At the r²SCAN+rVV10 level, a free-standing (100) film of 7 cation layers cut from rock salt (Fm-3m) MgO (3×3 cell, bare, doped with 1 Zn for Mg per 79 Å² cell, dopants in the outermost cation layer) (remark: this method missed its lab check) shows a zinc segregation energy relative to the mid-slab position, negative values favorable of -0.156 eV per Zn.